{"compound": "orthorhombic YF3", "space_group": "Pnma", "system": "Ni_Y defect", "method": "HSE06 hybrid DFT", "remark": "this charge state isn't settled", "Ni–F nearest-neighbour bond length for charge 0 [Å]": 1.80, "Ni dopant offset from the lattice site at q = 0 [Å]": 0.60, "Ni–F nearest-neighbour bond length for charge -1 [Å]": 1.96, "Ni dopant offset from the lattice site at q = -1 [Å]": 0.50, "Ni–F nearest-neighbour bond length for charge -2 [Å]": 2.06, "Ni dopant offset from the lattice site at q = -2 [Å]": 0.78}